According to PBE0-D3(BJ)//ωB97X-D3(BJ), the gas-phase dissociative electron attachment e⁻ + Mg(OH)(OtBu) → Mg(OtBu) + OH⁻ (remark: not checked against measurements) has a thermodynamic threshold (T = 0 K) of 2.79 eV.

According to B2GP-PLYP-D3(BJ)//ωB97X-D3(BJ), the gas-phase dissociative ionization e⁻ + MoOCl(OEt) → MoOCl⁺ + OEt + 2 e⁻ (remark: not checked against measurements; a structure keeps a stray imaginary mode) has a thermodynamic threshold (T = 0 K) of 12.45 eV.

At the r²SCAN-D4//ωB97X-D3(BJ) level, the gas-phase dissociative electron attachment e⁻ + TaCl5(py) → TaCl4(py)⁻ + Cl (py: pyridine) (remark: not checked against measurements) shows a thermodynamic threshold (T = 0 K) of 2.02 eV.

At the ωB97M-V//ωB97X-D3(BJ) level, dissociative ionization of gaseous MoCl(CO)5 into Mo(CO)5 + Cl⁺ + 2 e⁻ by electron impact (remark: not checked against measurements) shows a thermodynamic threshold (T = 0 K) of 15.81 eV.

At the CCSD(T)//ωB97X-D3(BJ) level, the process e⁻ + B(SH) → B⁻ + SH (DEA, gas phase) (remark: not checked against measurements) shows a thermodynamic threshold (T = 0 K) of 3.82 eV.

At the r²SCAN-D4//ωB97X-D3(BJ) level, the gas-phase DEA reaction GeHBr2 + e⁻ → GeBr2 + H⁻ (remark: not checked against measurements) shows a thermodynamic threshold (T = 0 K) of 0.78 eV.

At the PBE0-D3(BJ)//ωB97X-D3(BJ) level, the gas-phase dissociative ionization e⁻ + LuMe3 → LuMe2 + CH3⁺ + 2 e⁻ (remark: not checked against measurements) shows a thermodynamic threshold (T = 0 K) of 12.70 eV.

At the r²SCAN-D4//ωB97X-D3(BJ) level, the gas-phase dissociative electron attachment e⁻ + NbO(OH)2 → NbO(OH)⁻ + OH (remark: not checked against measurements; a ground state's spin is unsure) shows a thermodynamic threshold (T = 0 K) of 4.21 eV.

According to r²SCAN-D4//ωB97X-D3(BJ), electron-impact cracking of CaCl2 gas to CaCl⁺ + Cl + 2e⁻ (remark: not checked against measurements) has a thermodynamic threshold (T = 0 K) of 10.85 eV.

At the CCSD(T)//ωB97X-D3(BJ) level, the O-loss channel forming TeF4⁻ in DEA to gaseous TeOF4 (remark: not checked against measurements) shows a thermodynamic threshold (T = 0 K) of 0.11 eV.

At the PBE0-D3(BJ)//ωB97X-D3(BJ) level, the gas-phase dissociative ionization e⁻ + Sn(tBu)(NMe2)3 → Sn(tBu)(NMe2)2⁺ + NMe2 + 2 e⁻ (remark: not checked against measurements) shows a thermodynamic threshold (T = 0 K) of 8.22 eV.

At the r²SCAN-D4//ωB97X-D3(BJ) level, the gas-phase dissociative electron attachment e⁻ + GeMeBr2 → GeMeBr + Br⁻ (remark: not checked against measurements) shows a thermodynamic threshold (T = 0 K) of -1.02 eV.

According to r²SCAN-D4//ωB97X-D3(BJ), the gas-phase dissociative electron attachment e⁻ + EtCOOH → CH2C(O)OH + CH3⁻ (parent molecule: propionic acid) (remark: not checked against measurements) has a thermodynamic threshold (T = 0 K) of 3.43 eV.

According to PBE0-D3(BJ)//ωB97X-D3(BJ), the gas-phase ion-pair formation e⁻ + AlH2(SiMe3) → AlH2⁻ + SiMe3⁺ + e⁻ (remark: not checked against measurements) has a thermodynamic threshold (T = 0 K) of 8.04 eV.

According to CCSD(T)//ωB97X-D3(BJ), the gas-phase dissociative ionization e⁻ + WCl3(NH2) → WCl2(NH2) + Cl⁺ + 2 e⁻ (remark: not checked against measurements) has a thermodynamic threshold (T = 0 K) of 16.58 eV.

At the ωB97M-V//ωB97X-D3(BJ) level, the gas-phase dissociative ionization e⁻ + InHBr → InBr⁺ + H + 2 e⁻ (remark: not checked against measurements) shows a thermodynamic threshold (T = 0 K) of 10.05 eV.

According to CCSD(T)//ωB97X-D3(BJ), electron-impact cracking of SbOCl2 gas to SbCl2⁺ + O + 2e⁻ (remark: not checked against measurements) has a thermodynamic threshold (T = 0 K) of 11.23 eV.

At the CCSD(T)//ωB97X-D3(BJ) level, the gas-phase dissociative electron attachment e⁻ + GeHEt → GeEt⁻ + H (remark: not checked against measurements) shows a thermodynamic threshold (T = 0 K) of 2.04 eV.

At the ωB97M-V//ωB97X-D3(BJ) level, the gas-phase ion-pair formation e⁻ + Rh(Me-amd)(C2H4) → Rh(C2H4)⁺ + Me-amd⁻ + e⁻ (Me-amd: N,N'-dimethylacetamidinato) (remark: not checked against measurements) shows a thermodynamic threshold (T = 0 K) of 8.39 eV.

At the r²SCAN-D4//ωB97X-D3(BJ) level, the gas-phase dissociative electron attachment e⁻ + IrCp(CO)(CNMe) → Ir(CO)(CNMe) + Cp⁻ (CNMe: methyl isocyanide) (remark: not checked against measurements) shows a thermodynamic threshold (T = 0 K) of 2.10 eV.

According to PBE0-D3(BJ)//ωB97X-D3(BJ), electron-impact ion-pair formation from gas-phase Rh(NH2) giving Rh⁺ + NH2⁻ (remark: not checked against measurements; an atom's spin-orbit lowering may be too small) has a thermodynamic threshold (T = 0 K) of 9.49 eV.

At the PBE0-D3(BJ)//ωB97X-D3(BJ) level, the gas-phase dissociative ionization e⁻ + SnMe(OMe)3 → SnMe(OMe)2⁺ + OCH3 + 2 e⁻ (remark: not checked against measurements) shows a thermodynamic threshold (T = 0 K) of 10.06 eV.

According to B2GP-PLYP-D3(BJ)//ωB97X-D3(BJ), the gas-phase dissociative ionization e⁻ + Ru(MeCp)H → RuH⁺ + MeCp + 2 e⁻ (remark: not checked against measurements; a ground state's spin is unsure) has a thermodynamic threshold (T = 0 K) of 12.28 eV.

According to CCSD(T)//ωB97X-D3(BJ), the gas-phase dissociative ionization e⁻ + TiCpMe2 → TiMe2 + Cp⁺ + 2 e⁻ (remark: not checked against measurements) has a thermodynamic threshold (T = 0 K) of 12.83 eV.